Computed values

- Ag8Al3Ga3 (Pm): BEEF-vdW (remark: doubtful: it includes the strain energy of another functional's geometry) enthalpy of mixing ΔH_mix from the R3m end members Ag4Al3 and Ag4Ga3 8.167 meV per atom